DFT results

Within r2SCAN, NiV3O9 (P-1) is found to have a shear modulus of 30 GPa and a Young's modulus of 74 GPa. Within r2SCAN+rVV10, Tl3BaV5O15 (P-1) is found to have a shear modulus of 13 GPa and a Young's modulus of 36 GPa. ordered Ga0.375Al0.625Sb (P-4) was studied in r2SCAN+rVV10, where its shear modulus equals 33 GPa and its Young's modulus equals 83 GPa. Cu3TaTe4 (P3m1) was studied in r2SCAN+rVV10, where its shear modulus equals 15 GPa and its Young's modulus equals 40 GPa. AgCd2InS4 (Cm) was studied in r2SCAN+rVV10, where its shear modulus equals 14 GPa and its Young's modulus equals 40 GPa. Ca2ZnGeO5 (Pnma) was studied in PBEsol, where its shear modulus equals 40 GPa and its Young's modulus equals 105 GPa. ZnSb2O6 (P42/mnm) was studied in r2SCAN, where its shear modulus equals 96 GPa and its Young's modulus equals 248 GPa. Ti8TaW11N20 (P4mm) was studied in r2SCAN, where its shear modulus equals 211 GPa and its Young's modulus equals 521 GPa. IrSi5P3 (P1) was studied in r2SCAN, where its shear modulus equals 96 GPa and its Young's modulus equals 231 GPa. Within r2SCAN, millerite (NiS) (spin-restricted) is found to have a shear modulus of 67.2 GPa and a Young's modulus of 172 GPa. Mn3GeC (Pm-3m) was studied in r2SCAN, where its shear modulus equals 62 GPa and its Young's modulus equals 154 GPa. Within r2SCAN, Cs2Rb2NaSnWO3F9 (R3m) is found to have a shear modulus of 15 GPa and a Young's modulus of 37 GPa. KSbO3 (Pm-3m) was studied in r2SCAN+rVV10, where its shear modulus equals 133 GPa and its Young's modulus equals 315 GPa. Ba2CdZrO5 (Ima2) was studied in r2SCAN, where its shear modulus equals 48 GPa and its Young's modulus equals 126 GPa. Na4Ni5Nb2O12 (P2) was studied in r2SCAN+U, where its shear modulus equals 68 GPa and its Young's modulus equals 171 GPa. Zr3Mo4Ge2Si2 (Immm) was studied in r2SCAN, where its shear modulus equals 93 GPa and its Young's modulus equals 238 GPa. KNbN2 (Pna21) was studied in r2SCAN, where its shear modulus equals 30 GPa and its Young's modulus equals 76 GPa. Within r2SCAN, Co3Ru (P-6m2) is found to have a shear modulus of 115 GPa and a Young's modulus of 297 GPa. Within r2SCAN+rVV10, CuInHfSe3 (Cmcm) is found to have a shear modulus of 26 GPa and a Young's modulus of 66 GPa. RbTlIn6Ga4O16 (P2/m) was studied in r2SCAN, where its shear modulus equals 65 GPa and its Young's modulus equals 171 GPa. Within r2SCAN, Y6Co2Zn (Immm) is found to have a shear modulus of 28 GPa and a Young's modulus of 71 GPa. Within r2SCAN+rVV10, BePo (P63mc) is found to have a shear modulus of 35 GPa and a Young's modulus of 85 GPa. Ta3Mo8N18 (Amm2) was studied in r2SCAN, where its shear modulus equals 171 GPa and its Young's modulus equals 423 GPa. Within r2SCAN, MgCd2O3 (C2/m) is found to have a shear modulus of 66 GPa and a Young's modulus of 173 GPa.